Computed values

* B2 PdCa: SG4 DOS near EF (about ±0.4 eV) 0.393 states/eV per atom